TiBiSc2O6 in R3, on the lattice of TiBiFe2O6 by GGA-PBEsol → largest atomic spin magnetic moment 0.208 μB
Fe2BiTiO6 in R3, at p = 3 GPa by HSE06 hybrid DFT (remark: not the ground state) → largest atomic spin magnetic moment 3.959 μB
Nb2FeLiO6 in Pmm2, at p = 8 GPa by HSE06 hybrid DFT → largest atomic spin magnetic moment 3.519 μB
VTiO4 in P2_1/c by PBE+U → largest atomic spin magnetic moment 1.050 μB